Computed values

Task: estimate the GGA-PBEsol result for a (10-11) slab of GaSiO3 [#162] (thickness t = 10.1 Å).
Answer: valence band maximum below the vacuum level 6.98 eV

Task: estimate the r²SCAN result for the (100) surface of Mg2LaZn4 [I4/mmm] (10.4 Å film) (remark: doubtful).
Answer: D(E) averaged from about 0.2 eV below to about 0.2 eV above E_F 0.450 states/eV per atom

Q: What does HSE give for a (100) slab of Mg2PtPd3 [#65] (thickness t = 8.0 Å)?
A: The work function Φ is 4.31 eV.

Task: estimate the HSE result for Gd substituting for Bi in GeBi2Te4 [R-3m] (1 in 8).
Answer: calculated largest energy gap near the Fermi level 1.148 eV, calculated energy gap between occupied and unoccupied states 1.148 eV, total spin moment per cell 7 μ_B and maximum local spin moment 7.088 μ_B
Experiment gives undoped GeBi2Te4 (trigonal, R-3m) a band gap of 0.19 eV.

Q: What does MACE-MPA-0 (machine-learned potential) give for SrPdZnGe2 [#119] (remark: without LO-TO splitting)?
A: The top zone-centre optical mode is 180 1/cm.

Task: estimate the HSE result for a (010) slab of BaCo2Ga5 [#71] (thickness t = 13.7 Å) (remark: doubtful: it includes the strain energy of another functional's geometry).
Answer: surface formation energy 1.05 J/m2

Task: estimate the HSE result for NaLuO2 [#141].
Answer: calculated band gap E_g 5.56 eV

Task: estimate the GGA-PBEsol result for the (10-10) surface of Ni2Sn [P63/mmc] (11.0 Å film).
Answer: work function Φ 4.73 eV

Q: What does PET-OMat-S (machine-learned potential) give for V_{Te}⁰ in Nb5Te [#65] (Nb-rich limit, 24-atom supercell)?
A: The energy of formation is 2.29 eV.

Task: estimate the GGA-PBEsol result for EuHg [#221] (remark: doubtful).
Answer: D(E) averaged from about 0.2 eV below to about 0.2 eV above E_F 1.637 states/eV per atom

Q: What does HSE give for Hf_{Ga} in Ga2S2Te [#109] (1 out of 16)?
A: The lattice parameter along the a axis is 7.198 Å, the length of lattice vector c is 10.38 Å, the mean dopant–neighbour distance over the 4 closest atoms is 2.535 Å and the relative change in volume per atom is 1.972 %.

Q: What does SCAN+rVV10 give for In substituting for Si (next to 4 Nb, 9 Si and 1 Ti) in TiNb2Si6 [C222] (1 in 24)?
A: The D(E) averaged from about 0.4 eV below to about 0.4 eV above E_F is 0.277 states/eV per atom.

Task: estimate the SCAN+rVV10 result for Te substituting for As (site 3 of 3) in Al7N2As5 [Cm] (1 in 10).
Answer: calculated energy gap between occupied and unoccupied states 0.000 eV

Task: estimate the r²SCAN result for Al_{In} in Ti8In2C3N3 [#164] (12.5% Al-doped).
Answer: D(E) averaged from about 0.4 eV below to about 0.4 eV above E_F 0.328 states/eV per atom

Task: estimate the MS-B86bl result for V_{Cd}⁰ in CdHg2S3 [#119] (30-atom simulation cell, with respect to the elemental phases) (remark: doubtful: it includes the strain energy of another functional's geometry).
Answer: energy of formation 3.29 eV

Q: What does r²SCAN give for the (11-20) surface of Hf4AuC2P [P-6m2] (5.0 Å film)?
A: The surface formation energy is 2.32 J/m2.

Task: estimate the r²SCAN result for the (110) surface of ScZrNi2 [Fm-3m] (11.1 Å film).
Answer: D(E) averaged from about 0.2 eV below to about 0.2 eV above E_F 0.798 states/eV per atom

Task: estimate the r²SCAN result for a (110) thin film of TiTaWAl (thickness t ≈ 12 Å).
Answer: work function Φ 4.87 eV

Q: What does DFT-LDA give for N substituting for O (next to 2 Al, 1 Fe and 1 Mg) in MgFeAlO4 [Imma] (1 in 16)?
A: The total spin moment per cell is 1 μ_B and the maximum local spin moment is 3.815 μ_B.

Task: estimate the GGA-PBEsol result for Cr3PtN [#166] (remark: not the ground state; doubtful).
Answer: D(E) averaged from about 0.4 eV below to about 0.4 eV above E_F 1.250 states/eV per atom

Q: What does HSE12+SOC give for HgPF6Br [#1] (remark: doubtful)?
A: The orientationally averaged effective hole mass (harmonic average) is 5.487 m₀.

Task: estimate the r²SCAN result for La2Ni2FeRuAl4 [P-4m2].
Answer: net spin moment 0.18 μ_B/atom

Q: What does r²SCAN give for Sb_{Te} (site 2 of 2) in LaYCu2O2Te2 [#99] (1 out of 8)?
A: The lattice parameter along the a axis is 4.073 Å, the length of lattice vector c is 9.446 Å, the mean dopant–neighbour distance over the 4 closest atoms is 2.568 Å and the relative change in volume per atom is 0.156 %.

Q: What does r²SCAN give for PtSn2 [P21/c]?
A: The D(E) averaged from about 0.4 eV below to about 0.4 eV above E_F is 0.405 states/eV per atom.